The reaction O-In(acac)2* + H2O → O-In(OH)(acac)* + Hacac (co-reactant's ligand exchange; following O-H* + In(acac)3 → O-In(acac)2* + Hacac; the grafted In is bonded to one O and two OH of the surface) on hydroxylated β-Ga2O3 substrate, (010) face, OH site density 5.8 nm^-2 (terminal) and 5.8 nm^-2 (bridging) (slab model with a 1.37 nm² lateral cell) was studied in HSE06-D3(BJ)//r²SCAN+rVV10 (remark: not checked against measurements; the reference surface relaxed to a lower form), where its adsorption energy before reaction, E(adsorbed) − E(separated) equals -0.87 eV, its energy of the separated products relative to the separated reactants equals 0.65 eV, its best-site reaction energy including product desorption, from separated reactants to separated products (best of the sites found) equals 0.14 eV, its reaction energy excluding product desorption (separated reactants to adsorbed products) equals 0.54 eV and its product desorption energy equals 0.10 eV.
The ligand transfer O* + Hacnac → O-H* + acnac* (acnac = 4-iminopent-2-en-2-olate), which hands acnac to a top Sn atom (originally bonded to 5 O) on clean SnO2(110) (rutile) (periodic surface cell, 1.29 nm² in area) was studied in r²SCAN+rVV10 (remark: not checked against measurements; sensitive to the slab's thickness), where its E_ads of the reactant prior to reaction (more negative = stronger binding) equals -2.78 eV and its reaction energy ΔEr from the isolated reactants to the product equals -3.03 eV.
The reaction GeH3SiH3(g) + H* → GeH3* + SiH4(g) (exchange with a surface group; the molecule's Ge atom gives one of its own H atoms to the leaving group, and takes the surface's) at a surface Si atom on hydrogen-covered (111) surface of silicon (simulation box cross-sectional area: 1.15 nm2) was studied in rev-vdW-DF2//r²SCAN+rVV10 (remark: not checked against measurements), where its E(pre-reaction complex) − E(surface) − E(gas-phase reactant) equals -0.25 eV, its reaction energy with reactants and products at infinite separation equals -0.33 eV, its energy change on going from infinitely separated reactants to surface-bound products, before any desorb equals -0.52 eV and its gaseous product desorption energy equals 0.19 eV.
Within RPBE//r²SCAN+rVV10, the reaction PH3(g) + Cl* → PH2* + HCl(g) (exchange with a surface group; the molecule's H atom bonds to the surface group's Cl atom, and the rest of the molecule stays on the surface) at a surface Ga atom on otherwise clean α phase of the c(4×4) reconstruction of GaAs(001) (with H on a neighbouring As, dimer in the middle of its block, 1.28 nm² surface cell) (remark: not checked against measurements) is found to have an adsorption energy before reaction, E(adsorbed) − E(separated) of -0.29 eV, an energy of the separated products relative to the separated reactants of 0.63 eV and a reaction energy excluding product desorption (separated reactants to adsorbed products) of 1.18 eV.
The reaction AsH3(g) → AsH2* + H* (dissociative adsorption; AsH2 goes to the Al rest atom and H to the Al adatom) at an adatom and the nearest rest atom (bare Al and bare Al) on clean AlN(0001)-(2×2) surface with Al adatoms (simulation box cross-sectional area: 1.00 nm2) was studied in r²SCAN+rVV10 (remark: not checked against measurements), where its E(pre-reaction complex) − E(surface) − E(gas-phase reactant) equals -1.16 eV and its reaction energy referenced to the separated reactants, for the most favorable site found equals -1.88 eV.
Within RPBE//r²SCAN+rVV10, the ligand transfer Cl* + H(Me2amd) → Me2amd* + HCl (Me2amd = N,N'-dimethylacetamidinate), which hands Me2amd to a top Hf atom (originally bonded to 4 O and 3 Cl) on chlorinated monoclinic HfO2(-111), with 9.2 Cl per nm² (1.31 nm² cell) (remark: not checked against measurements; includes the strain of a crowded layer) is found to have an E_ads of the reactant prior to reaction (more negative = stronger binding) of 0.34 eV and a ΔE (separated reactants → separated products, most stable surface structure found) of 2.12 eV.
Within RPBE//r²SCAN+rVV10, the reaction Ge-O-H* + Ti(OMe)4 → Ge-O-Ti(OMe)3* + MeOH (next cycle's ligand exchange; following O-H* + GeCl4 → O-GeCl3* + HCl and then O-GeCl3* + H2O → O-GeCl2(OH)* + HCl and then O-GeCl2(OH)* + H2O → O-GeCl(OH)2* + HCl and then O-GeCl(OH)2* + H2O → O-Ge(OH)3* + HCl; the grafted Ge is bonded to one O of the surface) on α-cristobalite SiO2(101) with a single-silanol surface concentration of 4.9 × 10¹⁴ cm⁻² (simulation box cross-sectional area: 1.63 nm2) (remark: not checked against measurements) is found to have an E(pre-reaction complex) − E(surface) − E(gas-phase reactant) of 0.38 eV, a reaction energy with reactants and products at infinite separation of 0.12 eV, a final-state energy with the by-product desorbed, referenced to the isolated reactants (best site found) of 0.08 eV, an energy change on going from infinitely separated reactants to surface-bound products, before any desorb of 0.21 eV and a gaseous product desorption energy of -0.09 eV.
Within RPBE//r²SCAN+rVV10, the etch step (*N)SiF3 + H2O(g) → *NH + SiF3(OH)(g) (H2O breaking the last Si-N back bond; once the site has reacted with 2 HF) on a-Si3N4 (NH2 areal density = 4.3 nm⁻², NH areal density = 4.3 nm⁻²) (at the silicon atom originally bound to fluorine at 1.58, 1.58 and 1.58 Å and to nitrogen at 1.67 Å, with the 1.67 Å bond being cleaved, 1.16 nm² slab model) (remark: not checked against measurements; one patch of a glass that a learned potential made; one site of one small amorphous model; the surface is metastable, as it has a lower form) is found to have an E_ads = E(surface + reactant) − E(surface) − E(reactant) of -0.03 eV.